At the HSE06 level, Ag2RhCu (P4mm) shows a calculated band-gap energy of 0.00 eV.

According to r2SCAN, Y2CN2O2 (P63/mmc) (remark: without LO-TO splitting) has a highest optical phonon frequency at Γ of 2230 cm⁻¹.

According to r2SCAN, HfTaN2 (I41/amd) has an E_form of -1.42 eV atom⁻¹.

At the PBEsol level, PdNiSn (P4/nmm) (remark: without LO-TO splitting) shows a highest optical phonon frequency at Γ of 241 cm⁻¹.

At the optB86b-vdW level, GaSnTi4 (#187) shows an atomic volume of 17.0 Å3/atom.

According to HSE06, CdGa2Hf (#123) has a compression modulus of 100 GPa.

At the HSE06 level, AgCaIn (#139) shows a calculated band-gap energy of 0.00 eV.

According to HSE12s, AlAs2Ga2N (#119) has a calculated lowest direct bandgap of 0.761 eV.

According to TASK, AlAs4Ga2In (#115) has a calculated band-gap energy of 1.49 eV.

According to PET-OMAD-S (machine-learned potential), B6NbV2 (#191) has a compression modulus of 254 GPa.

According to AM05, PdS2V (#187) has an atomic volume of 15.2 Å3/atom.

According to PET-OMat-S (machine-learned potential), Sn4S6TeSe (Pm) (remark: doubtful: it includes the strain energy of another functional's geometry) has an energy relative to the composition-weighted average of Sn2S3Se and Sn2S3Te in their Pmn21 forms of 0.952 meV atom⁻¹.